Q: What does HSE give for boron substituting for aluminum next to the hydrogen interstitial in aluminum nitride?
A: The magnetic moment (q = +1) is 0 Bohr magnetons and the magnetic moment (q = -1) is 0 Bohr magnetons.

Q: What does HSE give for Mg on Hf's site next to Sc on Hf's site in monoclinic HfO2 in P21/c?
A: The magnetic moment (q = 0) is 1 Bohr magnetons, the magnetic moment (q = -1) is 0 Bohr magnetons and the magnetic moment (q = -3) is 0 Bohr magnetons.

Q: What does HSE give for S on C's site next to interstitial F in 4H-SiC in P63mc?
A: The magnetic moment (q = +3) is 0 Bohr magnetons, the magnetic moment (q = +1) is 0 Bohr magnetons, the magnetic moment (q = 0) is 1 Bohr magnetons and the magnetic moment (q = -1) is 0 Bohr magnetons.

Task: estimate the HSE result for nitrogen substituting for oxygen next to a zinc antisite on the gallium site in IGZO in P2/m (long-range-ordered alloy).
Answer: magnetic moment (q = -1) 1 Bohr magnetons and magnetic moment (q = -2) 0 Bohr magnetons

Task: estimate the HSE result for sulfur substituting for nitrogen next to tin substituting for gallium in gallium(III) nitride.
Answer: magnetic moment (q = +2) 0 Bohr magnetons and magnetic moment (q = +1) 1 Bohr magnetons

Task: estimate the HSE result for yttrium substituting for lanthanum next to a lanthanum-site vacancy in hexagonal lanthana in P3̄m1 (remark: the host may rearrange around Y_La–v_La(0)).
Answer: magnetic moment (q = 0) 1 Bohr magnetons

Q: What does HSE give for aluminum substituting for zirconium next to silicon substituting for hafnium in HZO in Pc (long-range-ordered alloy) (remark: some electrons of Al_Zr–Si_Hf(-2) may be the host's own)?
A: The magnetic moment (q = -2) is 1 Bohr magnetons.

Task: estimate the HSE result for magnesium substituting for aluminum next to nitrogen substituting for oxygen in θ-aluminum oxide (remark: Mg_Al–N_O(+3) has rearranged away from the named sites; the host may rearrange around Mg_Al–N_O(+3)).
Answer: magnetic moment (q = +3) 1 Bohr magnetons

Q: What does HSE give for germanium at a substitutional site next to the hydrogen interstitial in silicon?
A: The magnetic moment (q = +1) is 0 Bohr magnetons and the magnetic moment (q = -1) is 0 Bohr magnetons.

Task: estimate the HSE result for boron substituting for silicon next to phosphorus substituting for silicon in hafnium orthosilicate in I4₁/amd.
Answer: magnetic moment (q = +2) 2 Bohr magnetons, magnetic moment (q = +1) 1 Bohr magnetons, magnetic moment (q = 0) 0 Bohr magnetons and magnetic moment (q = -2) 0 Bohr magnetons

Task: estimate the HSE result for sulfur substituting for oxygen next to the lithium interstitial in β-gallium(III) oxide (remark: S_O–Li_i(+5) may not be converged).
Answer: magnetic moment (q = +5) 0 Bohr magnetons

Task: estimate the HSE result for magnesium substituting for zirconium next to tantalum substituting for zirconium in monoclinic zirconium dioxide in P2₁/c (remark: the host may rearrange around Mg_Zr–Ta_Zr(+1)).
Answer: magnetic moment (q = +1) 0 Bohr magnetons

Q: What does HSE give for a beryllium–oxygen divacancy in wurtzite beryllia in P6₃mc (remark: v_Be–v_O(-4) is lower with its parts further apart; v_Be–v_O(-4) may not be converged)?
A: The magnetic moment (q = -4) is 0 Bohr magnetons.

Q: What does HSE give for C on O's site next to Hf on Si's site in α-quartz SiO2 in P3221 (remark: C_O–Hf_Si(+2) may not be converged; the host may rearrange around C_O–Hf_Si(+2))?
A: The magnetic moment (q = +2) is 0 Bohr magnetons.

Task: estimate the HSE result for boron substituting for magnesium next to gallium substituting for magnesium in magnesia.
Answer: magnetic moment (q = +2) 0 Bohr magnetons and magnetic moment (q = 0) 0 Bohr magnetons

Task: estimate the HSE result for yttrium substituting for zirconium next to an oxygen-site vacancy in zircon (ZrSiO₄).
Answer: magnetic moment (q = +1) 0 Bohr magnetons and magnetic moment (q = -1) 0 Bohr magnetons

Q: What does HSE give for beryllium substituting for boron next to beryllium substituting for boron in boron nitride in F4̄3m?
A: The magnetic moment (q = -1) is 1 Bohr magnetons and the magnetic moment (q = -2) is 0 Bohr magnetons.

Task: estimate the HSE result for gallium substituting for phosphorus in indium(III) phosphide (remark: another spin is within 0.1 eV).
Answer: magnetic moment (q = 0) 2 Bohr magnetons

Task: estimate the HSE result for magnesium substituting for titanium next to the hydrogen interstitial in anatase titania in I4₁/amd (remark: the host may rearrange around Mg_Ti–H_i(+2)).
Answer: magnetic moment (q = +2) 1 Bohr magnetons

Q: What does HSE give for Al on Zn's site next to F on O's site in wurtzite ZnO in P63mc?
A: The magnetic moment (q = +2) is 0 Bohr magnetons.

Q: What does HSE give for sulfur substituting for arsenic next to zinc substituting for gallium in CuAu-I ordered As₂GaIn (long-range-ordered alloy)?
A: The magnetic moment (q = 0) is 0 Bohr magnetons.

Task: estimate the HSE result for fluorine substituting for oxygen next to a tin-site vacancy in alpha-stannous oxide.
Answer: magnetic moment (q = -1) 0 Bohr magnetons

Q: What does HSE give for S vacancy in 2H-MoS2 in P63/mmc?
A: The magnetic moment (q = 0) is 0 Bohr magnetons, the magnetic moment (q = -1) is 1 Bohr magnetons and the magnetic moment (q = -2) is 2 Bohr magnetons.